First-principles data

transition-state theory with Eckart tunneling on ωB97M-V//ωB97X-D3(BJ) run on gas-phase formation of Ga(OH)₃ and CH₄ from Ga(CH₃)(OH)₂ and H₂O by protonolysis (remark: this method missed its lab check on rates) finished: log10 k at 100 °C (high-pressure limit, k in cm³ molecule⁻¹ s⁻¹) = -23.4, log10 k at 200 °C (high-pressure limit, k in cm³ molecule⁻¹ s⁻¹) = -21.4, log10 k at 300 °C (high-pressure limit, k in cm³ molecule⁻¹ s⁻¹) = -20.0, log10 k at 400 °C (high-pressure limit, k in cm³ molecule⁻¹ s⁻¹) = -19.0
r2SCAN with half a core hole run on In-Ga-Zn oxide (amorphous, 1:3:6 metal atomic ratio), O atom (neighbours Zn at 1.97 Å (which has 4 O), Zn at 2.04 Å (4 O), In at 2.09 Å (5 O), In at 2.33 Å (6 O); 2.45 Å from the defect) at an O vacancy (charge 0; the missing O was bonded to 1 Ga and 3 Zn; nearest metals Ga at 1.4 Å, Zn at 1.7 Å, Zn at 1.8 Å, Zn at 2.5 Å and Zn at 3.5 Å), 1 eV broadening, energies calibrated against the measured ZnO peak (remark: not checked against measurements; a learned potential made the glass) finished: X-ray absorption cross-section σ at O K-edge peak 1 of 3 = 1.19 Mb, oxygen K-edge photoabsorption cross section at peak 2 of 3 = 0.80 Mb, σ_peak (O K-edge XAS, peak 3 of 3) = 0.80 Mb